Simulation summary

| Formula | Symmetry | System | Method | Remark | Result |
|---|---|---|---|---|---|
| amorphous oxide with a metal composition of In:Ga:Zn = 3:1:2 | - | O atom (neighbours Zn at 1.98 Å (which has 4 O), Zn at 2.04 Å (4 O), In at 2.18 Å (5 O), In at 2.26 Å (5 O); 2.41 Å from the defect) at an O vacancy (charge +2; the missing O was bonded to 2 In and 1 Zn; nearest metals Zn at 2.2 Å, In at 2.6 Å, In at 2.6 Å, Zn at 2.9 Å and In at 3.1 Å), convolved with a 1 eV broadening function, energies calibrated on the observed peak of ZnO | LAK with a full core hole on r2SCAN geometries | such values missed their lab check; a learned potential made the glass | O K-edge onset energy (σ = 0.25 Mb) 531.85 eV; E_centroid (O K-edge XAS, 528–548 eV) 538.14 eV; oxygen K-edge absorption peak energy (1st of 2 peaks) 534.7 eV; absorption peak position E_peak at the O K edge (peak 2 of 2) 546.9 eV |
| initially bare NiSi(010), in the setting Pnma, whose b is the shortest axis, after adsorbing 10.6 O per nm² | - | 1.13 nm² cell | r2SCAN+rVV10 | a rebuilt layer, which a real surface needn't reach; the starting surface has a lower form | vacuum level relative to the Fermi level 5.95 eV; Δφ vs. the unmodified surface 1.17 eV |
| amorphous oxide with a metal composition of In:Ga:Zn = 2:3:1 | - | In atom (neighbours O at 2.02, 2.09, 2.10, 2.11 and 2.48 Å; nearest metal Ga at 3.13 Å; 5.6 Å from the defect) at an O vacancy holding one H (charge 0; as H on metal; the missing O was bonded to 1 In, 2 Ga and 1 Zn; nearest metals Ga at 1.9 Å, Zn at 2.1 Å, Ga at 2.5 Å, In at 2.7 Å and Ga at 3.3 Å) | LAK on r2SCAN geometries | not checked against measurements; a learned potential made the glass; it may ionize in a larger cell; the isotropic part lacks core polarization; this form is never the stable one in HSE06 | a_iso(¹¹⁵In) 166 MHz; principal ¹¹⁵In hyperfine coupling constant of least magnitude 162 MHz; ¹¹⁵In HFCC (intermediate-magnitude principal component) 162 MHz; A_max(¹¹⁵In) (hyperfine principal value of largest magnitude) 174 MHz |
| Mo(110) surface with a 1/2 ML (2×1) oxygen overlayer in threefold sites | - | C atom (bonded to H, 2 C and Hf; one of 10 alike) of intact adsorbed HfCp2Cl2, surface coverage 0.89 nm⁻² | PBEsol ΔSCF on r2SCAN+rVV10 geometries | not checked against measurements; the hole is probably overscreened in this small cell | core-level C 1s binding-energy shift (relative to C bonded to H, 2 C and Hf in gaseous HfCp2Cl2, after adding the adsorbate-free surface's work function) -0.24 eV |
| bare (0001) surface of hexagonal La2O3 | - | band of the rock of CH3 bonded to Si (mixed with the antisymmetric Si-C stretch of CH3 bonded to Si; the lower in wavenumber of 2 such; 2 modes per cell) at the reacting site after the step SiMe3(NMe2) → SiMe3* + NMe2*, cell covering 1.2 square nanometres | r2SCAN+rVV10 | the product may have lower forms | fraction of the band's vibrational character from the assigned motion 56 % |
| amorphous oxide with a metal composition of In:Ga:Zn = 3:1:1 | - | O atom (neighbours Zn at 1.96 Å (which has 4 O), Zn at 1.96 Å (4 O), Zn at 1.98 Å (4 O), In at 2.14 Å (6 O); 2.92 Å from the defect) at an O vacancy holding one H (charge -1; as H on metal; the missing O was bonded to 2 In and 2 Zn; nearest metals Zn at 1.7 Å, Zn at 1.9 Å, In at 2.4 Å, Zn at 2.5 Å and Ga at 3.2 Å) | LAK on r2SCAN geometries | such values missed their lab check; a learned potential made the glass; it may ionize in a larger cell; metals trap two of the electrons, and in HSE06 such forms are almost never as stable as charge +1; includes a lasting rearrangement of the glass | ¹⁷O quadrupole coupling constant (C_Q) 2.85 MHz; quadrupole asymmetry parameter η 0.18 |
| F on N's site with added H near the interface of Al2O3 on GaN(0001) | - | 0.4 Å into the GaN from interface 1, the Ga face, (0001), of GaN against Al2O3 | HISS | one site in one model; not checked against measurements | binding energy Eb referenced to an isolated H atom, positive for a bound state, with the defect charge unchanged at +2 1.14 eV; binding energy Eb referenced to an isolated H atom, positive for a bound state, with the defect charge unchanged at +1 3.06 eV; binding energy of H in the p-type limit (EF at the GaN VBM, free-atom reference, positive if bound) 3.91 eV; H removal energy referenced to the free atom at EF = (Ec + Ev)/2 of GaN (positive if bound) 2.01 eV |
| Ta4N3 | I4/mmm | Ir_{i} defect, vacancy-ordered B1 superstructure | RPBE on r2SCAN geometries | not checked against measurements | dissolution energy of Ir, referenced to bulk Ir 5.00 eV |
| ZnMgO2 | Pmc2_1 | N_{i} defect, ordered alloy | HSE06 hybrid DFT | - | shortest N–O separation, defect charge +3 1.23 angstrom; shortest N–O separation, defect charge +1 1.24 angstrom; shortest N–O separation, defect charge 0 1.35 angstrom; shortest N–O separation, defect charge -1 1.49 angstrom |
| conversion of surface-bound N2O to surface-bound N2 and one O adatom on Ru(0001) with acac preadsorbed at an areal density of 2.5 nm⁻² | - | 1.59 nm² cell, acac: acetylacetonate | rev-vdW-DF2 | not checked against measurements | reaction energy for separately adsorbed reactants and products -2.64 eV |
| Si3N4/Si(001) | - | Si atom (bonded to 3 Si at 2.37 to 2.43 Å; 3.6 Å from the defect's centre; 9.3 Å into the Si from the other interface) at a Si vacancy (charge -2; 9.3 Å into the Si from the interface) in a stack | PBEsol ΔSCF on HSE06 geometries | atoms' shifts narrowly missed their lab check; one small model of the interface; the frozen core made Si's shifts 12% too large in test molecules; not converged with the cell's size | Si 2p core-level shift relative to the same atom in the defect-free structure -0.93 eV; initial-state term of ΔEB(Si 2p) relative to the same atom in the defect-free model -0.72 eV |
| amorphous InGaZnO4 with 6.9 OH per nm² | - | band of the antisymmetric deformation of CH3 bonded to C (mixed with the scissor of CH2 bonded to C and N; 4 modes per cell) at the reacting site before the step O-H* + O-SiH2(NEt2)* → (O)2SiH2* + HNEt2 (earlier: SiH2(NEt2)2 binds at O-H and loses NEt2 as HNEt2), 1.2 nm² cell | r2SCAN+rVV10 | not checked against measurements; one small patch, and a learned potential made the glass | out-of-plane IR intensity per cell 7.1 km/mol |